{"compound": "rhombohedral Rh3IrCa2", "space_group": "R-3m, No. 166", "method": "mBEEF", "D(E) averaged from about 0.4 eV below to about 0.4 eV above EF [states/eV per atom]": 0.960}
{"compound": "tetragonal Al2HgTe4", "space_group": "I-4, No. 82", "method": "vdW-DF3-opt1", "calculated largest energy gap near the Fermi level [eV]": 1.037, "calculated HOMO-LUMO gap [eV]": 1.037}
{"compound": "CoNi3Al4", "space_group": "Pmmm", "system": "Cd substituting for Al (next to 4 Co and 4 Ni), 1 in 16", "method": "r2SCAN meta-GGA", "D(E) averaged from about 0.4 eV below to about 0.4 eV above EF [states/eV per atom]": 0.505}
{"compound": "monoclinic AlIn4As3Sb2", "space_group": "Cm, No. 8", "method": "r2SCAN meta-GGA", "minimum atomic pair distance r_min [Å]": 2.466}
{"compound": "trigonal Bi4Sb2Se3Te6", "space_group": "P3m1, No. 156", "system": "neutral Bi-site vacancy (site 1 of 4), 45-atom cell", "method": "r2SCAN+D3(BJ)", "remark": "doubtful: the moment doesn't fit the electron count, so bands are partly filled on this k-mesh", "total magnetic moment per cell [μ_B]": 1.444, "largest local magnetic moment (spin contribution) [μ_B]": 0.340}
{"compound": "triclinic GaZn7Ag3Sr3", "space_group": "P1, No. 1", "system": "far pair", "method": "HSE12s", "remark": "doubtful: it includes the strain energy of another functional's geometry", "pair association energy (negative favors association) [eV]": 0.037}
{"compound": "tetragonal CoHf4P", "space_group": "P4/mcc, No. 124", "system": "(101)-oriented surface, 6.1 Å film", "method": "MACE-MPA-0 (machine-learned potential)", "specific surface energy [J/m²]": 1.76}
{"compound": "Ti3In3Al2", "space_group": "P-62m", "system": "(10-10) surface, 19.2 Å film", "method": "MS0", "D(E) averaged from about 0.2 eV below to about 0.2 eV above EF [states/eV per atom]": 0.588}